Simulation summary

Within hybrid DFT (HSE06), monoclinic FrCs₂I₃F₆ [C2/m] is found to have a calculated smallest direct gap of 4.247 eV.

Within PET-MAD-S 1.6 (machine-learned potential), orthorhombic IrSbTe [Pca2₁] is found to have a formation energy of -0.5 eV/atom.

monoclinic Cu₂B₂STe₂Se [C2] was studied in DFT (r2SCAN), where its mean electron effective mass equals 0.35 m_e.

Within hybrid DFT (HSE06), trigonal GaSb₂BAs₄ [P3m1] is found to have a formation energy of 0.2 eV/atom.

Within r2SCAN+rVV10, Sn3TiS2Se3 [P3m1] is found to have a density of states within about 0.2 eV of the Fermi level of 0.339 states/eV per atom.

Within hybrid DFT (HSE06), Mg2CoSn [P63/mmc] (-2% uniaxial strain along [11-20]) is found to have a volume of 18 Å³/atom.

trigonal Ga₃P₂As [P3m1] (-0.75% biaxial strain in the (0001) plane) was studied in DFT (PBEsol) (remark: without LO-TO splitting), where its highest zone-center phonon frequency equals 368 cm-1.

Within DFT (r2SCAN), Cs2SnBrI3 [Immm] is found to have a formation energy of -1.5 eV/atom.

tetragonal BaCaMg [I4mm] was studied in PET-OMat-S (machine-learned potential), where its volume equals 42 Å³/atom.

Within r2SCAN+rVV10, rhombohedral YZrCo₃Al [R3m] is found to have a density of states within about 0.4 eV of the Fermi level of 0.912 states/eV per atom and an energy of mixing from Zr2Co3Al and Y2Co3Al in the R-3m structure of 30.69 meV/atom.

rhombohedral In₂Te [R3̄m] (at 8 GPa) was studied in HISS+SOC, where its density of states within about 0.2 eV of the Fermi level equals 0.299 states/eV per atom.

Within DFT (PBEsol), orthorhombic MgCd₂Zn₃Se₆ [Pmm2] is found to have a hole mass (harmonic mean over directions) of 0.259 m_e, a shear modulus (Hill average) of 20.39 GPa, a Young's modulus (Hill average) of 54.66 GPa, a Poisson's ratio (Hill average) of 0.340 and a longitudinal speed of sound in a polycrystal of 4.053 km/s.

Within hybrid DFT (HSE06), tetragonal Sc₂Te [I4/mmm] (+3% biaxial strain in the (001) plane) is found to have a calculated band gap of 0.0 eV.

orthorhombic CsRbHgGeSe₄ [I222] was studied in DFT (LDA), where its transverse speed of sound in a polycrystal equals 1.358 km/s and its elastic Debye temperature equals 147.4 K.

Within RS-DDH, hexagonal BaZnBO₃F [P6̄] (+1% biaxial strain in the (11-20) plane) is found to have a calculated smallest direct gap of 7.540 eV.

ZnHgSe2 [P3m1] was studied in SOGGA11, where its lowest optical phonon at the zone centre (negative if imaginary) equals 26.79 cm⁻¹.